According to r²SCAN ΔSCF on r²SCAN+rVV10 geometries, an Al atom (bonded to 3 Cl, and to O of the surface) of intact adsorbed AlCl3 on a-SiO₂ with F coverage of 4.1 nm⁻² (surface coverage 0.69 nm⁻²) (remark: its lab check passed, but had no case like this; one small patch, and a learned potential made the glass; the surface is metastable, as it has a lower form; its calibration, in a metal, may not carry over) has an EB(Al 2p3/2) (adsorbate-free surface E_vac = 0, calibrated to one experimental line) of 81.01 eV. According to r²SCAN+rVV10 with HSE06 band edges, C in an interstitial position in ordered Mg₀.₇₅Cd₀.₂₅Te [P4̄3m, cubic] (alloy with ordered site occupancies) (remark: a lower state may be missing; spin-orbit coupling matters here, and is left out; a charge may not be stable; the host's gap may be too narrow) has a charge-state transition level (2+/+) referenced to the VBM of 0.27 eV, a charge-state transition level (2+/+) under the CBM of 2.49 eV, a charge-state transition level (-/2-) referenced to the VBM of 2.54 eV and a charge-state transition level (-/2-) under the CBM of 0.21 eV. According to HSE06 on r²SCAN geometries, an H atom (neighbours Zn at 1.74 Å (which has 4 O), In at 1.94 Å (4 O); nearest O at 2.72 and 2.81 Å) at an O vacancy holding one H (charge 0; as H on metal; the missing O was bonded to 2 In, 1 Ga and 1 Zn; nearest metals Zn at 1.9 Å, Ga at 2.0 Å, In at 2.5 Å, In at 3.0 Å and In at 3.6 Å) in a-InGaZnO (In:Ga:Zn = 3:2:1) (remark: a learned potential made the glass; it may ionize in a larger cell; this form is never the stable one in HSE06) has a s-orbital spin population in the atom's PAW sphere of 0.020 electrons. At the r2SCAN meta-GGA level, an O atom (bonded to 1 Ga and 3 Zn; 3.09 Å from the defect) at an O vacancy holding two H (charge 0; as two H on metals; the missing O was bonded to 4 Zn; nearest metals Zn at 2.0 Å, Zn at 2.1 Å, Zn at 2.4 Å, Zn at 2.8 Å and Zn at 2.9 Å) in gallium zinc oxide (amorphous, 1 Ga per 5 Zn) (remark: such values missed their lab check; a learned potential made the glass; includes a lasting rearrangement of the glass) shows an oxygen-17 quadrupolar coupling C_Q of 4.14 MHz and a ηQ of 0.67. According to DD-RSH-CAM, Sc on Mo's site in 3R-MoS2 [R3m] has a d_min(Sc–S), q = -1 of 2.49 Å, an off-center distance of the Sc dopant, charge state -1 of 0.01 Å, a d_min(Sc–S), q = -2 of 2.48 Å, an off-center distance of the Sc dopant, charge state -2 of 0.01 Å, a d_min(Sc–S), q = -3 of 2.48 Å and an off-center distance of the Sc dopant, charge state -3 of 0.01 Å. According to RPBE//rev-vdW-DF2, the reaction Co(CO)2* → Co(CO)* + CO* on Al/Co-terminated CoAl(110) precovered with 13.2 Al per nm² (0.91 nm² cell) has an intrinsic activation energy of the surface step, from the adsorbed reactant of 0.73 eV, a reverse activation barrier from the separately adsorbed products of 0.85 eV and a difference in gas-referenced transition-state energy between the covered and clean surfaces (covered − clean) of -0.60 eV. At the r2SCAN meta-GGA level, migration of the Pt interstitial in tantalum nitride (TaN) [P6̄m2, hexagonal] (remark: not checked against measurements) shows a ΔE (true interstitial − most stable form, on a host atom's site) of 1.37 eV. According to RPBE//rev-vdW-DF2, CH₃CH₂CH₂N(CH₃)CH₃ adsorbed on Al/Cu-terminated θ-CuAl₂(101) (remark: the same calculation in rev-vdW-DF2 missed its lab check) has an adsorption energy E_ads (negative = bound) of -0.11 eV and a ΔE_form with CH₄, NH₃ and H₂ gases as the energy reference of 4.64 eV. At the r²SCAN+rVV10 level, orthorhombic Pca2_1 Hf₀.₅Zr₀.₅O₂ with Al and Ti on 6.25% and 3.12% of the cation sites and compensating V_O on 1.56% of the O sites (zero pressure, one Zr₁₅Hf₁₄Al₂TiO₆₃ SQS) (remark: not checked against measurements; uncertain, as one strain is very soft) shows a B_VRH of 196 GPa and a Hill-averaged shear modulus of 89 GPa. At the r²SCAN on HSE06 geometries level, the Si–La complex (Si_Hf–La_Hf) in hafnon (HfSiO₄) (charge -2, spin 1/2, about C1 symmetry, nucleus: La with 8 O at 2.29 to 2.46 Å, part of the defect, 3.29 Å from the atom with the most spin) shows a local spin population from Voronoi analysis of 0.002 electrons. According to RPBE//rev-vdW-DF2, NH₃* → NH₂* + H* on Ru(0001) precovered with 5.9 C₂H₅/nm² (in-plane cell area 1.02 nm²) (remark: the reactant is unbound in this method, so this means little) has an intrinsic activation energy of the surface step, from the adsorbed reactant of 1.34 eV. According to LAK on r²SCAN geometries, Mg-doped GaAlAs₂ (P-4m2, 1.4×10²¹ cm⁻³, 12.5% of Al sites substituted) (ordered alloy, neutral dopants in a periodic supercell, undoped r2SCAN lattice parameters, without SOC) (remark: not checked against measurements) has a hole Fermi energy measured down from the top of the valence band of 0.245 eV and an EC − EF of 2.007 eV. According to ωB97M-V//ωB97X-D3(BJ), gaseous Ti(GeH3)(NMe2)3 (name: tris(dimethylamido)(germyl)titanium) has a Ti 3d contribution to the orbital occupied by the extra electron at the optimized anion geometry of 93 % and an excess-electron orbital RMS radius (optimised anion) of 1.2 Å. At the RPBE level, Zr diffusion along the Σ3(111)[11̄0] symmetric tilt GB in fcc Al (remark: the same calculation in r2SCAN missed its lab check) shows an activation energy for diffusion along [11̄0] (including any defect formation energy) of 1.77 eV, an activation energy for diffusion along [112̄] (including any defect formation energy) of 1.77 eV, an activation energy in the easiest direction minus the bulk value of 0.00 eV and a Qgb,min − Q_bulk + E_seg of -0.23 eV. At the rev-vdW-DF2 level, RuO4 adsorbed on Ru/Si-terminated CsCl-type RuSi(110) precovered with 16.5 Ru per nm² (in-plane cell area 0.97 nm²) (remark: this method missed its lab check on clean surfaces; the surface itself rearranges; it may split as it lands) shows an adsorption energy E_ads (negative = bound) of -6.89 eV and an adsorption energy penalty vs. the clean surface (positive = weaker binding) of -2.14 eV. According to r²SCAN+rVV10, NbN(100) + 7.7 H/nm² (adsorbed on the bare surface) (surface area of 0.78 nm² per cell) (remark: a rebuilt layer, which a real surface needn't reach) has a broken backbonds per supercell of 5.